Task: estimate the PBE0-D3(BJ)/SMD//B3LYP-D4 result for the aqueous cleavage of the Ge-F bond of [GeF5-F]²⁻ by acid hydrolysis with H3O⁺ (explicit solvation by 3 extra waters, 1 molar etchant, dissociative channel) (remark: this method missed its lab check).
Answer: Gibbs free energy of the reactant complex relative to the separated reactants at 25 °C -2.1 kJ/mol, Gibbs energy of the first transition state relative to the separated reactants (Ge-F breaks and H transfer, 25 °C) 57.6 kJ/mol, ΔG of INT relative to isolated reactants at 25 °C (bond broken, vacated site empty) 48.3 kJ/mol, ΔG(separated reactants → transition state 2) for forming the Ge–O bond at 25 °C 57.4 kJ/mol and ΔG(separated reactants → product complex) at 25 °C 8.4 kJ/mol

Q: What does ωB97M-V/C-PCM//B3LYP-D4 give for the In-N hydrolysis step in acidic wet etching of InN (modeled by the In(OH)₂(H₂O)-NH₂ cluster) with aqueous H₃O⁺ (3 extra explicit H2O, [etchant] = 1 M, hydrolysis pathway) (remark: this method missed its lab check; includes the metal's uptake of water; the metal may hold too few waters)?
A: The Gibbs free energy of the reactant complex relative to the separated reactants at 25 °C is -51.0 kJ/mol, the free energy barrier to In–N bond breaking measured from the isolated reactants at 25 °C is -4.7 kJ/mol and the ΔG(separated reactants → product complex) at 25 °C is -44.1 kJ/mol.

Q: What does LC-ωPBE-D3(BJ)/SMD//B3LYP-D4 give for the reaction SiH(OSiH₃)(SiH₃)-SiH₃ + HF₂⁻ (Si-Si cleavage, aqueous, Si native oxide cluster model) (3 additional explicit water molecules, 1 M etchant, associative mechanism) (remark: this method missed its lab check)?
A: The Gibbs free energy of the reactant complex relative to the separated reactants at 25 °C is 36.0 kJ/mol, the ΔG for forming the first intermediate, an adduct, from the separate reactants at 25 °C is 39.5 kJ/mol, the ΔG(separated reactants → TS2) for Si–Si bond cleavage at 25 °C is 88.6 kJ/mol, the relative Gibbs energy ΔG of INT2 (bond cleaved, incoming group bound to the central atom, 25 °C, separated reactants as zero) is 86.2 kJ/mol, the G(TS3, 2 H transfers) − ΣG(isolated reactants) at 25 °C is 88.8 kJ/mol and the ΔG(separated reactants → product complex) at 25 °C is -80.5 kJ/mol.

Q: What does ωB97M-V/C-PCM//B3LYP-D4 give for the GeH(GeH₃)(SiH₃)-GeH₃/H2O etch reaction (SiGe cluster model, Ge-Ge bond breaking, aqueous) (adduct-free direct route in pure H₂O, 3 explicit waters in addition to the reactants) (remark: this method missed its lab check)?
A: The Gibbs free energy of the reactant complex relative to the separated reactants at 25 °C is 32.8 kJ/mol, the Gibbs energy of the first transition state relative to the separated reactants (2 Ge-O bonds form and Ge-Ge breaks, 25 °C) is 195.8 kJ/mol, the ΔG of the intermediate vs. separated reactants (bond broken, new group bound to the center, 25 °C) is 176.0 kJ/mol and the ΔG(separated reactants → product complex) at 25 °C is 57.3 kJ/mol.

Task: estimate the ωB97M-V/C-PCM//B3LYP-D4 result for aqueous Si–Si hydrolysis of the silicon model cluster SiH₂(OH)–SiF₃ (neat H₂O, associative path, 3 added explicit H₂O) (remark: this method missed its lab check).
Answer: Gibbs free energy of the reactant complex relative to the separated reactants at 25 °C 13.6 kJ/mol, ΔG for forming the first intermediate, an adduct, from the separate reactants at 25 °C 28.8 kJ/mol, Gibbs free energy of the second intermediate (adduct) relative to the separated reactants at 25 °C 57.5 kJ/mol, ΔG(INT3) vs. separated reactants (bond broken, new group on the center, 25 °C) 35.3 kJ/mol and ΔG(separated reactants → product complex) at 25 °C -98.9 kJ/mol

Task: estimate the ωB97M-V/C-PCM//B3LYP-D4 result for the cleavage of the Si–Si bond in the Si cluster model Si(OH)F₂-SiH₃ by HF in water (3 additional explicit water molecules, 1 M etchant, associative mechanism) (remark: this method missed its lab check).
Answer: Gibbs free energy of the reactant complex relative to the separated reactants at 25 °C 25.4 kJ/mol, ΔG_TS1 vs. isolated reactants (Si–F bond making plus 2 H transfers, T = 25 °C) 39.7 kJ/mol, ΔG for forming the first intermediate, an adduct, from the separate reactants at 25 °C 29.5 kJ/mol, ΔG(separated reactants → TS2) for Si–Si bond cleavage at 25 °C 111.0 kJ/mol, relative Gibbs energy ΔG of INT2 (bond cleaved, incoming group bound to the central atom, 25 °C, separated reactants as zero) 88.3 kJ/mol and G(TS3, 3 H transfers) − ΣG(isolated reactants) at 25 °C 88.7 kJ/mol

Task: estimate the LC-ωPBE-D3(BJ)/SMD//B3LYP-D4 result for the aqueous cleavage of the Hf-O bond of Hf(OH)3-OZr(OH)3 (a cluster model of doped or mixed HfO2) by F⁻ (extra explicit waters: 3, etchant: 1 M, path: new group binds to the metal first) (remark: this method missed its lab check; includes the metal's uptake of water; the metal may hold too few waters; forms with a further bridge, which can be much lower, were left out).
Answer: Gibbs free energy of the reactant complex relative to the separated reactants at 25 °C -21.1 kJ/mol, G(TS1) − G(separated reactants) for Hf–F formation at 25 °C -7.5 kJ/mol, Gibbs free energy of the first intermediate (bond intact, new non-water ligand on the metal) relative to the separated reactants at 25 °C -87.6 kJ/mol, relative Gibbs energy of TS2 (2 H transfers, 25 °C, separated reactants = 0) -50.8 kJ/mol, G_rel of intermediate 2 after coordination of a new non-water ligand to the metal and before bond cleavage (25 °C, reference: separated reactants) -88.4 kJ/mol and G(TS3, Hf-O breaking) − ΣG(isolated reactants) at 25 °C -28.7 kJ/mol

Q: What does LC-ωPBE-D3(BJ)/SMD//B3LYP-D4 give for the reaction of HF with In(OH)₂(H₂O)–PH₂ (model compound for InP) that cleaves the In–P linkage in aqueous solution (no further explicit waters, etchant at 1 mol/L, a path on which the metal first binds the new group) (remark: this method missed its lab check; includes the metal's uptake of water; the metal may hold too few waters)?
A: The Gibbs free energy of the reactant complex relative to the separated reactants at 25 °C is -29.5 kJ/mol, the Gibbs energy of the first transition state relative to the separated reactants (2 H transfers, 25 °C) is 42.7 kJ/mol, the Gibbs energy of the first intermediate relative to the separated reactants (with the bond whole and no new group other than water on the metal, 25 °C) is 3.3 kJ/mol, the Gibbs free energy of TS2 (In–F bond formation with H transfer) relative to the separated reactants at 25 °C is 29.1 kJ/mol, the G_rel of intermediate 2 after coordination of a new non-water ligand to the metal and before bond cleavage (25 °C, reference: separated reactants) is -18.6 kJ/mol and the G(TS3, In-P breaking) − ΣG(isolated reactants) at 25 °C is 3.6 kJ/mol.